Computed values

## ordered Nb₂CSi₀.₅Ge₀.₅ (P-6m2)
PET-OMAD-S (machine-learned potential) results
frequency of the lowest Γ-point optical mode (negative values denote imaginary frequencies): 100.9 cm^-1

## Au₄YLa (P4/mmm), (110) surface plane, 10.6 Å film
mTASK results
density of states within about 0.2 eV of the Fermi energy: 0.414 states/eV per atom

## Sn₅Mg₂ (P4/mbm)
hybrid DFT (HSE06) results
remark: doubtful: it includes the strain energy of another functional's geometry
ΔHf: 0.00 eV atom⁻¹

## ReOF₂, atomically thin sheet
DFT (r2SCAN) results
a-axis lattice constant: 3.708 Å
lattice parameter b: 5.472 Å
thickness between the outermost atoms: 4.576 Å

## Al₂CuCr (P4/mmm), neutral aluminum on the chromium site (AlCr), 32-atom cell, from the pure elements
hybrid DFT (HSE06) results
remark: doubtful: it includes the strain energy of another functional's geometry
E_form: 0.83 eV

## Sr2Ag6In (P-3m1)
r2SCAN+SOC results
density of states within about 0.4 eV of the Fermi energy: 0.397 states/eV per atom

## Rh₂SrB₂ (Fddd)
PBEsol+DMFT results
max. long-lived d moment (PM state): 0.023 Bohr magnetons
max. instantaneous d moment: 1.209 Bohr magnetons
QP mass enhancement: 1.032

## Hf₂ScN₃ (P-3m1)
DFT-PBEsol results
density of states within about 0.2 eV of the Fermi energy: 0.249 states/eV per atom
isotropic shear modulus μ (Hill approximation): 178.9 GPa
Young's modulus (Voigt–Reuss–Hill average): 435.6 GPa
single-crystal elastic constant C11: 489.6 GPa
single-crystal elastic constant C12: 133.8 GPa
single-crystal elastic constant C13: 150.9 GPa

## K2CuNbS4 (Fddd), Zn substituting for Cu, 1 in 4
HISS results
calculated max. energy gap near EF: 2.183 eV
calculated energy gap between occupied and unoccupied states: 0.838 eV
total spin magnetic moment of the cell: 1 Bohr magnetons
maximum atom-resolved spin moment: 0.573 Bohr magnetons

## Rh2PdSn (I4/mmm)
DFT (r2SCAN) results
a-axis lattice constant: 4.111 Å
c lattice constant: 7.324 Å
volumetric mass density: 11.56 g cm⁻³
mean nearest-neighbour distance: 2.753 Å
smallest interatomic separation: 2.753 Å

## PdZrGe (Pnma), (001) surface plane, 11.5 Å film
DFT-PBEsol results
E_surf: 2.36 J m-2

## ordered ZnS₀.₂₅Se₀.₅Te₀.₂₅ (R3m), (11-20) surface plane, 6.0 Å film
DFT-PBEsol results
electron affinity (EA): 3.73 eV